DFT results

We ran LAK on r2SCAN geometries on an O atom (bonded to 2 Ga and 1 Zn at 1.84 to 2.00 Å) in a-GaZnO (Ga:Zn = 1:1) (undefected host, quenched structure no. 1) (remark: such values missed their lab check; a learned potential made the glass) and found that its ¹⁷O C_Q is 5.39 MHz.
When Mn at the (11-21)[1-100] symmetric tilt grain boundary in hcp Ru (substituting for Ru, 2.39 solute atoms per nm²) is calculated with PBEsol + Landauer transport (remark: the same calculation in r2SCAN missed its lab check on pure metals' clean boundaries; the functionals differ widely on the added resistance; what a magnetic solute adds depends strongly on the functional; may not be converged), the RA of the spin-up channel alone is 0.862 fΩ m² and the spin-down RA product is 0.921 fΩ m².
We ran rev-vdW-DF2 on Ta(CH<sub>3</sub>)Cl<sub>2</sub>* → TaCl<sub>2</sub>* + CH<sub>3</sub>* on Al-terminated Al<sub>3</sub>Ta(110) (remark: this method missed its lab check) and found that its forward activation barrier from the adsorbed reactant is 0.62 eV.
When the C<sub>i</sub>-P<sub>Si</sub> associate in 4H-SiC (4H polytype, charge -1, on the Si site with 4 C at 1.89 to 1.90 Å, atom: Si with 5 C at 1.84 to 2.08 Å, 2.1 Å from the defect) is calculated with r2SCAN, the ground-state Bader charge of Si is 2.78 e and the change in Si Bader charge relative to the perfect crystal is 0.05 e.
When the aqueous conversion of [Mg(HPO4)(H2O)5] (octahedral, singlet, ligand bound by 1 phosphoryl O, protonated at phosphoryl O) to [Mg(HPO4)(H2O)4] (trigonal bipyramidal, singlet, ligand bound by 1 phosphoryl O, protonated at phosphoryl O) (balanced by liquid water; ligand, in any protonation state: phosphate) is calculated with PBE0-D3(BJ)/SMD//B3LYP-D4 with no outer waters (remark: not checked against measurements), the standard Gibbs energy change at 25 °C is 14.9 kJ/mol.
When the reaction Hf(NMe2)2* + Cl* + HNMe2(g) → Hf(NMe2)3* + HCl(g) at a top Hf atom (originally bonded to 4 O and 3 Cl) on Cl-terminated (-111) surface of monoclinic HfO<sub>2</sub> with 9.2 Cl atoms per nm² (simulation cell with a 1.31 nm² cross-section parallel to the surface) is calculated with r2SCAN+rVV10 (remark: not checked against measurements; includes the strain of a crowded layer; may include a rearrangement of the surface), the reaction energy of the ligand uptake step is 1.40 eV.
We ran HSE06 on r2SCAN geometries on a Ga atom (bonded to 5 O; 2.98 Å from the defect) at interstitial H (charge -1; as a hydroxyl; nearest metals Zn at 2.5 Å, Ga at 2.6 Å, In at 2.7 Å, Zn at 2.8 Å and Ga at 3.0 Å) in amorphous InGaZnO4 of low density (5.53 g/cm³) (remark: such values missed their lab check; a learned potential made the glass; the structure isn't a minimum in HSE06; metals trap two of the electrons, and in HSE06 such forms are almost never as stable as charge +1; includes a lasting rearrangement of the glass) and found that its NQCC C_Q for Ga-71 is -15.2 MHz.
We ran r2SCAN on O vacancy in a-In<sub>2</sub>O<sub>3</sub> (mean over sites, E<sub>F</sub> = E<sub>CBM</sub>, vs. ½O<sub>2</sub>) (remark: a learned potential made the glass; not checked against measurements) and found that its formation energy in charge state +2 is 1.85 eV.
When electron-impact ion-pair formation from gas-phase SbF<sub>5</sub> giving SbF<sub>4</sub>⁺ and F⁻ is calculated with PBE0-D3(BJ)//ωB97X-D3(BJ) (remark: not checked against measurements), the E<sub>th</sub> (thermochemical, 0 K) is 10.78 eV.
We ran rev-vdW-DF2//r2SCAN+rVV10 on the etch step HF(g) → F (on 1 Al) + H (on 1 O) (HF splitting its H-F bond, starting over Al and O) on pristine α-Al<sub>2</sub>O<sub>3</sub>(0001) (simulation cell with a 1.37 nm² cross-section parallel to the surface) (remark: not checked against measurements) and found that its product energy with respect to the separated reactants is -2.29 eV.
We ran PBEsol ΔSCF on r2SCAN geometries on the Ag<sub>Ge</sub> defect in diamond-cubic Ge (Fd-3m) (at the measured lattice, charge -3, atom: Ge with 1 Ag at 2.42 Å and 3 Ge at 2.43 Å, 2.4 Å from the defect) (remark: such values missed their lab check; one k-point can split like atoms by about 0.3 eV; less sure, as charge may have moved towards the hole) and found that its Ge 2p core-level shift relative to the perfect crystal is -1.18 eV.
We ran transition-state theory on ωB97M-V//r2SCAN+rVV10 on the reaction O-H* + HfCl4 → O-HfCl3* + HCl on hydroxylated α-cristobalite SiO<sub>2</sub>(101) (4.9 single silanols/nm²) (surface cell area 1.63 nm², p = 10 Pa) (remark: r2SCAN+rVV10 missed its lab check on sticking probabilities; a higher saddle may lie on the way) and found that its log₁₀ of the net reaction rate per surface site (s⁻¹) at 150 °C, side reactions ignored is 4.2, its log₁₀ of the net reaction rate per surface site (s⁻¹) at 250 °C, side reactions ignored is 4.1, its log₁₀ of the net reaction rate per surface site (s⁻¹) at 350 °C, side reactions ignored is 4.0 and its log₁₀ of the net reaction rate per surface site (s⁻¹) at 450 °C, side reactions ignored is 3.8.
When the gas-phase reaction TiCp(NMe2)3 → TiCpH(NMe2)2 + MeN=CH2 is calculated with r2SCAN-D4//PBE0-D3(BJ) (remark: not checked against measurements), the Δ‡H at 298 K (one step) is 205.4 kJ/mol.
We ran harmonic transition-state theory on optB88-vdW//rev-vdW-DF2 on the formation of Al(N(CH<sub>3</sub>)<sub>2</sub>)* and H* from AlH(N(CH<sub>3</sub>)<sub>2</sub>)* on the CoAl(110) surface terminated by Al and Co atoms (remark: the same calculation in rev-vdW-DF2 missed its lab check on barriers) and found that its log10 k<sub>b</sub> (s⁻¹ per site, unit coverages) at 300 °C is 12.0.
We ran r2SCAN on a free-standing 1.25 nm diameter [100] nanowire of NbAs (I41md) (24 atoms per repeat, as Nb12As12, 300 K, current along the wire) (remark: not checked against measurements; partly reconstructed from the ideal cut; magnetic here, unlike the bulk, perhaps spuriously; functionals differ widely on its moments; its moments gain little, and may vanish with more k-points) and found that its ballistic Landauer conductance is 3.80 G₀, its conductance per unit cross-section in the ballistic limit is 0.240 ×10¹⁵ S/m², its ballistic conductance per unit area relative to bulk is 4.76, its bulk-normalized conductivity (CRTA, same τ as bulk) is 2.42 and its G↑/(G↑ + G↓) in the ballistic limit (↑ = majority spin) is 67 %.
When the etch step HF(g) → F (on 1 Ti) + H (on 1 O) (HF splitting its H-F bond, starting over Ti and O) on hydroxylated anatase TiO<sub>2</sub>(001) with 4.7 μ1-OH per nm² (simulation cell with a 1.28 nm² cross-section parallel to the surface) is calculated with transition-state theory on RPBE//r2SCAN+rVV10 (remark: not checked against measurements), the log10 of the reaction rate per free site (s⁻¹) from the gas at 1 Torr and 250 °C is 0.7 and the log10 of the reaction rate per free site (s⁻¹) from the gas at 1 Torr and 600 °C is 1.7.